Computed values

At the DFT-PBEsol level, the (010) surface plane of WIrRh in P2₁/m (d_slab = 8.7 Å) shows a work function of 5.22 eV.

According to DFT-PBEsol, a (001) film of PtN2 (about 12 Å thick, with Sb for the outermost N) has a work function of 3.84 eV.

At the DFT (r2SCAN) level, the (001) surface plane of PdCu₂ in I4/mmm (d_slab = 17.8 Å) shows a work function of 4.42 eV.

At the DFT (r2SCAN) level, a film, in (001) orientation, of Mg₂Sc₂Zr (approximately 11 Å thick, indexed in the ordered unit cell, with Hg on the outermost Mg sites) shows a work function of 3.94 eV.

At the BLYP level, the (110) surface plane of AgSnBi in I4mm (d_slab = 11.9 Å) shows a work function of 3.77 eV.

According to DFT-PBEsol, a film, in (10-10) orientation, of Fe₆Co₅Ni (t_film ≈ 10 Å, surface ∥ parent {211}_cubic, outermost Fe → Pt) has a work function of 4.95 eV.

According to hybrid DFT (HSE06), the (010) surface plane of Sc₄CN in C2/m (d_slab = 9.7 Å) has a work function of 3.14 eV.

According to DFT-PBEsol, the (11-20) surface plane of BaPdCuGa in R3m (d_slab = 4.4 Å) has a work function of 3.19 eV.

At the DFT (r2SCAN) level, the (110) surface plane of VMn₂Ga in Fm-3m (d_slab = 4.1 Å) (remark: doubtful) shows a work function of 4.33 eV.

At the DFT (r2SCAN) level, a film, in (10-10) orientation, of Pd₆InBi₂ (approximately 13 Å thick, indexed in the ordered unit cell, with Ni on the outermost Pd sites) shows a work function of 4.34 eV.

According to TPSS, the (110) surface plane of pyrite-type GeN₂ in Pa-3 (d_slab = 5.0 Å) has a work function of 4.99 eV.

At the MS1 level, the (11-20) surface plane of layered hexagonal MgMoN₂ (d_slab = 5.8 Å) shows a work function of 3.24 eV.

At the HISS level, an ultrathin sheet of Pd₂Te₂SeS in P3m1 (1 monolayer) (remark: doubtful) shows a work function of 6.41 eV.

At the DFT-PBEsol level, the (100) surface of Ag2Cu7 in C2/m (10.4 Å film) shows a work function of 4.58 eV.

According to DFT (r2SCAN), a film, in (001) orientation, of Ta₄Mo (t_film ≈ 8 Å, surface ∥ parent {100}_cubic, outermost Ta → V) has a work function of 3.41 eV.

According to hybrid DFT (HSE06), the (110) surface of Ba5Mg in P4/mmm (12.3 Å film) has a work function of 2.37 eV.

According to rVV10, an ultrathin sheet of HfSTe in P2/m (1 monolayer) has a work function of 5.04 eV.

According to DFT-PBEsol, the (100) surface plane of rutile RuO₂ (d_slab = 6.7 Å) has a work function of 5.65 eV. In experiments on RuO2 (tetragonal, P42/mnm), the work function is 5.2 eV.

At the DFT (r2SCAN) level, a film, in (0001) orientation, of Fe₂Co₃ (slab thickness ca. 8 Å, Miller indices {111} referred to the underlying cubic lattice) shows a work function of 4.30 eV.

At the DFT (r2SCAN) level, the (100) surface of BaRuRhP2 in I-4m2 (5.9 Å film) shows a work function of 3.90 eV.

At the DFT (r2SCAN) level, the (10-10) surface plane of Fe₂Mo in P6₃/mmc (d_slab = 8.0 Å) (remark: doubtful) shows a work function of 4.28 eV.

According to DFT (r2SCAN), an ultrathin sheet of HfZrNbS₆ in P312 (4-layer slab) has a work function of 5.47 eV.

At the DFT (LDA) level, the (110) surface plane of full-Heusler TiFe₂Si (d_slab = 6.0 Å) (remark: doubtful) shows a work function of 4.76 eV.

At the hybrid DFT (HSE06) level, a film, in (101) orientation, of Mg₄GaSn (t_film ≈ 11 Å, surface ∥ parent {111}_cubic, outermost Mg → Cd) shows a work function of 4.32 eV.

According to DFT (r2SCAN), the (100) surface plane of LaRuFeP₂ in I-4m2 (d_slab = 9.8 Å) has a work function of 4.19 eV.

According to mBEEF, the (001) surface plane of Y₂Al in Pnma (d_slab = 9.4 Å) has a work function of 3.54 eV.

According to hybrid DFT (HSE06), the (001) surface plane of Ca₃Au₄Ge₂ in C2/m (d_slab = 15.9 Å) has a work function of 3.65 eV.

According to DFT-PBEsol, the (001) surface plane of Nb₂Co₇ in C2/m (d_slab = 11.7 Å) has a work function of 5.00 eV.

According to DFT (r2SCAN), the (110) surface plane of Au₄Ag₇Sb in C2/m (d_slab = 11.2 Å) has a work function of 4.53 eV.

According to r²SCAN+SOC, the (10-10) surface of Ba2Ag in P-3m1 (16.4 Å film) has a work function of 2.24 eV.

At the rMS-RPBEl level, an ultrathin sheet of HfTaNb₂S₈ shows a work function of 5.43 eV.

At the AM05 level, the (10-10) surface of Ti3Cu4Si2 in P-62m (5.2 Å film) shows a work function of 3.37 eV.